DFT results

- Y8BSe4S3 in #166: r²SCAN ρλ along the worst axis 45.2 ×10⁻¹⁶ Ω m²
- CaV4O8 in #12: r2SCAN+U effective density of states at the valence band edge at 300 K 7.1e+19 cm^-3, VB1–VB2 splitting in the spin channel of the VBM 0.23 eV, energy separation between the spin-up and spin-down valence-band maxima 2.43 eV
- AgAuSe2 in #14: r²SCAN enthalpy of formation -0.12 eV/atom
- Ca3PtN in #62: r²SCAN enthalpy of formation -0.90 eV/atom
- MnHfF6 in C2/m: r2SCAN+U+rVV10 manganese 3d occupation number per atom 5.1, occupied Mn 3d band centre relative to the VBM -1.70 eV, hafnium 5d occupation number per atom 1.4, occupied Hf 5d band centre relative to the VBM -5.27 eV, fluorine 2p occupation number per atom 5.6, occupied F 2p band centre relative to the VBM -4.24 eV
- Ti3Cu4Si6 in I4/mmm: r²SCAN unscreened Drude ħω_p 3.11 eV, lowest bare plasma energy over all polarisations 2.17 eV, lowest plasmon energy 18.77 eV, solar absorptivity of the opaque material 43 %, daylight transmission at 10 nm thickness 20 %, spectral width of the indefinite-permittivity range 0.00 eV
- K2VO(P2O7) in #100: r2SCAN+U potassium 3p occupation number per atom 6.0, occupied K 3p band centre relative to the VBM -12.24 eV, vanadium 3d occupation number per atom 3.0, occupied V 3d band centre relative to the VBM -3.41 eV, phosphorus 3p occupation number per atom 1.1, occupied P 3p band centre relative to the VBM -6.44 eV
- La2Tc2Br in #194: r2SCAN+rVV10 electric field gradient (EFG) V_zz at lanthanum nuclei 0.47 ×10²¹ V/m², La-site field-gradient asymmetry parameter 0.00, magnitude of e²qQ/h at the La site 2.35 MHz, frequency of the uppermost La NQR line 0.503 MHz, electric field gradient (EFG) V_zz at technetium nuclei -3.57 ×10²¹ V/m², Tc-site field-gradient asymmetry parameter 0.00